Crystal  Symmetry  Functional  Reciprocal of the direction-averaged inverse hole effective mass [mₑ]  G_VRH [GPa]  E_VRH [GPa]  Highest Γ-point phonon frequency of the simulation cell [1/cm]  Enthalpy of mixing ΔH_mix from the I-42d end members CuBS2 and AgBS2 [meV atom⁻¹]  νH
AgCuB2S4  I-4  PBEsol  0.743  46.42  122.8  648.9  27.46  0.323